DFT results

intermetallic HfTi2Al2, thin (100)-oriented layer, about 7 Å thick (on the ordered crystal's own axes), with Mg for the outermost Al by HSE06 hybrid DFT (remark: doubtful) => net magnetic moment μ 0.32 μB/atom